Computed values

formula; symmetry; case; theory; remark; result
substitutional Si on the Mo site next to S vacancy in freestanding 2H-MoS2 monolayer; -; -; rev-vdW-DF2; such values missed their lab check; "ε(2−/1−) − Ev 2.20 eV; Ec − ε(2−/1−) -0.47 eV; absolute (-1/-2) transition level (vacuum level = 0) -3.96 eV"
HfZrO4; Pc, monoclinic; H_i–Ga_Hf center, ordered phase of the alloy, minimum-energy defect configuration at each q; HSE06; not checked against measurements; "ε(2−/0) − Ev 4.32 eV; rate of change with pressure of ET − EV for the (0/-2) level 6 meV/GPa; pressure coefficient of EC − ε(0/-2) 5 meV/GPa"
sapphire (Al2O3); -; Si_Al–C_O center, lowest-energy configuration for each charge state; HSE06; not checked against measurements; "ε(1−/0) − Ev 4.77 eV; rate of change with pressure of ET − EV for the (0/-1) level 13 meV/GPa; pressure coefficient of EC − ε(0/-1) 38 meV/GPa"
β-Ga2O3; C2/m; S on O's site, on the O site with 3 Ga neighbours at a mean 1.91 Å, net spin 0 μB at charge +2 and 1 μB at charge +1; HSE06; one charge is never the lowest (negative U); "ε(1+/2+) − Ev 2.07 eV; Ec − ε(1+/2+) 2.14 eV"
monoclinic HfO2; P21/c; Sr on Hf's site next to a vacancy of O, on the O site with 3 Hf neighbours at a mean 2.08 Å, net spin 1 μB at charge +1 and 0 μB at charge 0; HSE06; "one charge is never the lowest (negative U); the host itself traps this carrier about as well"; "ε(0/1+) − Ev 0.49 eV; Ec − ε(0/1+) 5.23 eV"
alpha-quartz SiO2; P3_221, trigonal; O_i–Zr_Si center, lowest-energy configuration for each charge state; DD-r²SCAN; not checked against measurements; ε(2−/1−) − Ev 5.81 eV
zinc-blende SiC; -; Co_Si defect, total magnetization (μB): 0 for q = +1, 1 for q = 0; HSE06; -; "ε(0/1+) − Ev 0.97 eV; Ec − ε(0/1+) 1.26 eV"